First-principles data

DFT-PBEsol run on beta-gallium(III) oxide, arsenic substituting for gallium (As(Ga)), Ga_oct site, q = 0 finished: on-site IFC of As (softest axis) = 13.4 eV/Å², middle eigenvalue of the on-site force-constant matrix of As = 15.0 eV/Å², on-site force constant of As along the stiffest direction = 17.6 eV/Å²
rev-vdW-DF2 run on AlH2(dmap) adsorbed on Cu(111), dmap: 1-dimethylamino-2-propoxide (remark: some starts fell apart, so it may be short-lived) finished: nearest-neighbour Al_ads–Cu_surf distance = 2.45 angstrom, nearest-neighbour H_ads–Cu_surf distance = 1.60 angstrom, length of the longest C-C bond within the adsorbed species = 1.54 angstrom, r(Al–O) within the adsorbate = 1.75 angstrom, r(C–O) within the adsorbate = 1.41 angstrom, r(Al–N) within the adsorbate = 2.08 angstrom
DFT (r2SCAN) run on amorphous Ga-Zn mixed oxide with a molar Ga-to-Zn ratio of 1:5, Zn atom (bonded to 5 O; to 4 O without the defect; 3.55 Å from the defect) at an O vacancy (charge +2; the missing O was bonded to 1 Ga and 3 Zn; nearest metals Zn at 2.3 Å, Zn at 2.4 Å, Ga at 2.7 Å, Zn at 2.7 Å and Zn at 3.2 Å) (remark: not checked against measurements; a learned potential made the glass; without the cell's charged background, about 0.2 eV higher per unit of positive charge; with the core hole its sign may differ) finished: Zn 1s binding energy shift without final-state effects, relative to the Zn average in the defect-free film = -0.09 eV, ΔE_B(Zn 1s, initial state) with respect to the same site in the defect-free cell = 0.30 eV
HSE06 on r²SCAN geometries run on amorphous phase of In-Ga-Zn-O with 4:2:3 cation stoichiometry, O atom (of a hydroxyl; neighbours Ga at 1.95 Å (which has 4 O), Zn at 2.02 Å (4 O), Zn at 2.25 Å (5 O); H at 0.979 Å; 0.98 Å from the defect) at interstitial H (charge -1; as a hydroxyl; nearest metals Ga at 2.3 Å, Zn at 2.5 Å, Zn at 2.5 Å, Zn at 2.5 Å and Ga at 2.6 Å) (remark: such values missed their lab check; a learned potential made the glass; it may ionize in a larger cell; metals trap two of the electrons, and in HSE06 such forms are almost never as stable as charge +1; the sign means little, as η is near 1) finished: ¹⁷O quadrupole coupling C_Q (eQV_zz/h) = 4.75 MHz, η_Q = 0.81
hybrid DFT (HSE06) run on IGZO (P2/m), aluminum–oxygen complex (Al(Ga)–Oᵢ), Ga and Zn ordered in rows, charge +1, spin 1/2, about Cs symmetry, nucleus: O with 1 Zn at 2.00 Å and 3 In at 2.15 to 2.18 Å, 3.77 Å from the atom with the most spin, mean of 2 alike finished: isotropic ¹⁷O hyperfine constant A_iso = -5.32 MHz, ¹⁷O anisotropic hfi parameter (A∥ − a)/2 = -4.86 MHz, eQV_zz/h at the ¹⁷O nucleus = 0.81 MHz, quadrupolar asymmetry parameter η_Q = 0.67, spin density integrated over the atom's Voronoi cell = 0.027 electrons, atomic s spin population ρ_s (PAW sphere) = 0.001 electrons
ωB97M-V/C-PCM//B3LYP-D4 run on Si-O bond-breaking step in wet etching of low-k SiCOH (modeled by the Si(CH₃)₂F-OSiH₃ cluster) by H₃PO₄ in water, plus 3 explicit H2O, etchant conc. 1 M, proceeding associatively (remark: this method missed its lab check; in ωB97M-V/SMD it lies below a neighboring minimum, so is no barrier from that side) finished: Gibbs free energy of the first transition state (Si-O bond formation) relative to the separated reactants at 25 °C = 87.6 kJ mol⁻¹
ωB97M-V//PBE0-D3(BJ) run on gas-phase reaction Ge(tBu)Cl3 → GeHCl3 + Me2C=CH2 (remark: not checked against measurements) finished: enthalpy of activation, ΔH‡, at T = 298 K for one step = 361.4 kJ mol⁻¹, ΔG‡ (298 K, 1 bar), one step = 361 kJ mol⁻¹, ΔG‡ (500 K, 1 bar), one step = 361 kJ mol⁻¹, ΔG‡ (700 K, 1 bar), one step = 361 kJ mol⁻¹
harmonic transition-state theory on r²SCAN+rVV10//rev-vdW-DF2 run on BN(a) → B(a) + N(a) dissociation step on the Al/Sc-terminated Al₃Sc(111) facet (remark: the same calculation in rev-vdW-DF2 missed its lab check on barriers; the surface itself rearranges; an adsorbed atom has sunk below the surface) finished: log10 of the reverse rate coefficient in s⁻¹ per surface site at 300 °C, for unit coverages of the reacting species = 6.2
rev-vdW-DF2 on r²SCAN+rVV10 geometries run on amorphous silicon oxycarbide with 9% C and no H (modelled as Si42C10O64), one Ne atom, at one cell's lowest site, centred 2.92 Å from the nearest atom of the undisturbed glass, closest contact Ne to O 2.93 Å (remark: not checked against measurements; the glass is a bond-switching model) finished: solution energy E_sol (gas-phase reference, negative = bound) = -0.10 eV
RPBE run on (121) twin in C54 TiSi₂, conventional cell with a the shortest and c the longest edge (remark: not checked against measurements) finished: grain-boundary energy, γ_GB = 1.129 J/m²
ωB97M-V//ωB97X-D3(BJ) run on the gas-phase dissociative electron attachment e⁻ + Ir(CO)(NH3) → Ir(CO)⁻ + NH3 (remark: not checked against measurements; unsure, as CCSD(T) disagrees; includes a large, rough spin-orbit shift) finished: thermodynamic threshold (T = 0 K) = 0.87 eV
scalar-relativistic MP2 run on isolated neutral Li–Lu atom pair, lowest-lying state found, measured from the free-atom dissociation limit (remark: not checked against measurements) finished: E_int at R = 0.125 Å = 9026.0 eV, E_int at R = 0.15 Å = 6461.0 eV, E_int at R = 0.2 Å = 3581.3 eV, E_int at R = 0.25 Å = 2160.4 eV, E_int at R = 0.3 Å = 1399.5 eV, E_int at R = 0.35 Å = 953.4 eV
TASK on r²SCAN geometries run on SnO2 (P42/mnm) with F on 3.12% of the O sites (1.7×10²¹ cm⁻³), periodic array of neutral dopants, at the undoped r2SCAN lattice, no spin-orbit coupling (remark: not checked against measurements) finished: electron Fermi energy (E_F − E_c) from the unperturbed host band structure at the same carrier concentration = 1.494 eV, g(E_F) of the undoped host in the rigid-band model at equal electron concentration = 2.3e+21 per eV per cm³
transition-state theory on r²SCAN+rVV10 run on clean W(110), bis(ethylcyclopentadienyl)ruthenium adsorbed on a full inhibitor layer of trimethoxy(propyl)silane (bound by Si(nPr)(OMe)3 → SiC5H13O2* + CH2O* + ½ H2; 2.0 per nm²), lateral cell area 1.48 nm², under 10 Pa of gas (remark: not checked against measurements; with estimated vibrations) finished: common logarithm of the fraction of sites occupied by the intact molecule at equilibrium at 250 °C, disregarding reactions = -5.3
ωB97M-V//ωB97X-D3(BJ) run on gaseous MnMe(CO)3, name: tricarbonyl(methyl)manganese (remark: a ground state's spin is unsure) finished: electronic energy difference (triplet minus singlet) = 0.06 eV, electronic energy difference E(quintet) − E(singlet) = 0.23 eV
ωB97M-V//PBE0-D3(BJ) run on gas-phase reaction NbCl4(NCO) → NbCl4 + NCO (remark: not checked against measurements) finished: BDE at 298 K = 287.4 kJ mol⁻¹, reaction free energy at 298 K and 1 bar = 235 kJ mol⁻¹, reaction free energy at 500 K and 1 bar = 198 kJ mol⁻¹, reaction free energy at 700 K and 1 bar = 162 kJ mol⁻¹
r²SCAN+rVV10 run on H-Si(110) surface with each top Si atom singly terminated, etch step (*Si)SiF3 + H2O(g) → *SiH + SiF3(OH)(g) (H2O breaking the last Si-Si back bond; once the site has reacted with 2 HF), 1.25 nm² slab model finished: ZPE correction to the activation energy from the adsorbed state = 0.03 eV, zero-point vibrational energy (ZPVE) contribution to the transition state energy relative to isolated reactants = 0.06 eV, ZPE correction to the reactant adsorption energy = 0.03 eV
RPBE//r²SCAN+rVV10 run on otherwise H-covered 4H-SiC(0001) with bilayer steps, reaction SiHCl(g) → SiHCl* (addition to dangling bonds; the Si atom bridges the two sites) at an atom of a step's edge and a top atom bonded to it (bare C and bare Si), 2.62 nm² cell (remark: not checked against measurements) finished: product energy referenced to the separated reactants = -2.20 eV
r²SCAN+rVV10 run on α-cristobalite SiO2(101) with 4.9 Si-CH3 per nm², Cl atom (bonded to Si of the surface) of reacted Cl2 (split into CH3Cl (with CH3 from the slab, with no bond to the surface) and Cl (on Si)), coverage 0.61 per nm² (remark: other products may be lower) finished: length of the Cl-Si bond to the substrate = 2.05 angstrom, vertical position with respect to the top non-H surface atom prior to adsorption = -0.3 angstrom
ωB97M-V//ωB97X-D3(BJ) run on dissociation of an isolated AlOI molecule into AlI and O⁻ upon capture of a free electron (remark: not checked against measurements) finished: thermodynamic threshold (T = 0 K) = 2.81 eV
r²SCAN+rVV10 run on bare (110) facet of InP, A = 1.47 nm² per surface cell finished: vacuum-referenced VBM of the slab's upper half = -5.41 eV, LUMO level of the upper half of the slab relative to vacuum = -4.01 eV
PBE0-D3(BJ)//ωB97X-D3(BJ) run on AlBr⁻ + I dissociation channel of electron attachment to an isolated AlBrI molecule (remark: not checked against measurements) finished: thermodynamic threshold (T = 0 K) = 1.38 eV
binary-encounter-Bethe (BEB) theory on Hartree-Fock orbitals with an ωB97M-V threshold run on gaseous GaCl2I, name: dichloroiodogallium (remark: not checked against measurements) finished: peak electron-impact total ionization cross section (TICS) = 13.3 Å², electron energy at which the ionization cross section peaks = 66 eV
DFT (r2SCAN) run on alpha-aluminum oxide (R-3c), fluorine–hydrogen complex (F(O)–Hᵢ), charge -2, C1 symmetry, atom: the defect's F, with 2 Al as neighbours finished: highest single-atom vibrational wavenumber with all other atoms frozen = 613 cm^-1, Einstein wavenumber along the intermediate principal axis (all other atoms fixed) = 414 cm^-1, Einstein-oscillator wavenumber ν̃_E for one atom vibrating along its axis of smallest force constant in an otherwise rigid lattice = 348 cm^-1